Calculated properties

Calculations on tetragonal Ag₂CdCu₂InSc₂ (space group P4̄m2, #115) with r2SCAN yield an elastic constant C33 of 118.4 GPa, an elastic constant C44 of 61.40 GPa, a Poisson's ratio (Hill average) of 0.343 and a longitudinal speed of sound in a polycrystal of 4.321 km/s.